Simulation summary

Task: estimate the DFT (r2SCAN) result for Y2Pd3CuAl4 (space group P-4m2, tetragonal).
Answer: EFG Vzz (Y) 3.49 ×10²¹ V/m², ηQ(Y) 0.14, EFG Vzz (Cu) 0.72 ×10²¹ V/m², ηQ(Cu) 0.00, absolute value of the nuclear quadrupole coupling constant of copper 3.81 MHz and highest NQR transition frequency for Cu 1.90 MHz

Q: What does DFT (r2SCAN) give for Sc5ZrCo4 (space group P4/mmm, tetragonal)?
A: The EFG Vzz (Zr) is -1.84 ×10²¹ V/m², the ηQ(Zr) is 0.00, the absolute value of the nuclear quadrupole coupling constant of zirconium is 7.83 MHz and the highest NQR transition frequency for Zr is 2.35 MHz.

Q: What does r²SCAN+rVV10 give for Ta2PdS6 (space group C2/m, monoclinic)?
A: The EFG Vzz (Ta) is -15.9 ×10²¹ V/m², the ηQ(Ta) is 0.56, the absolute value of the nuclear quadrupole coupling constant of tantalum is 1221 MHz and the highest NQR transition frequency for Ta is 253 MHz.

Task: estimate the DFT (r2SCAN) result for VMnNi6 (space group P4/mmm, tetragonal).
Answer: EFG Vzz (V) 0.14 ×10²¹ V/m², ηQ(V) 0.00, absolute value of the nuclear quadrupole coupling constant of vanadium 0.179 MHz, highest NQR transition frequency for V 0.038 MHz, EFG Vzz (Mn) 0.50 ×10²¹ V/m² and ηQ(Mn) 0.00

Task: estimate the DFT (r2SCAN) result for BaNbO2(AsO4) (space group P21/c, monoclinic).
Answer: EFG Vzz (Ba) -10.2 ×10²¹ V/m², ηQ(Ba) 0.28, absolute value of the nuclear quadrupole coupling constant of barium 58.3 MHz, highest NQR transition frequency for Ba 29.5 MHz, EFG Vzz (Nb) -14.1 ×10²¹ V/m² and ηQ(Nb) 0.45

Task: estimate the DFT (r2SCAN) result for ZrV2Ru3 (space group P4/mmm, tetragonal).
Answer: EFG Vzz (Zr) -8.06 ×10²¹ V/m², ηQ(Zr) 0.00, absolute value of the nuclear quadrupole coupling constant of zirconium 34.3 MHz, highest NQR transition frequency for Zr 10.3 MHz, EFG Vzz (V) 1.54 ×10²¹ V/m² and ηQ(V) 0.00

Q: What does r²SCAN+rVV10 give for Cs6SrI8 (space group R-3, rhombohedral)?
A: The EFG Vzz (Cs) is 2.48 ×10²¹ V/m², the ηQ(Cs) is 0.71, the absolute value of the nuclear quadrupole coupling constant of cesium is 0.206 MHz, the highest NQR transition frequency for Cs is 0.042 MHz, the EFG Vzz (Sr) is 0.37 ×10²¹ V/m² and the ηQ(Sr) is 0.00.

Task: estimate the DFT (r2SCAN) result for CaPtInSn (space group Cmc21, orthorhombic).
Answer: EFG Vzz (Ca) -2.75 ×10²¹ V/m², ηQ(Ca) 0.99, absolute value of the nuclear quadrupole coupling constant of calcium 2.72 MHz, highest NQR transition frequency for Ca 0.521 MHz, EFG Vzz (In) 8.82 ×10²¹ V/m² and ηQ(In) 0.06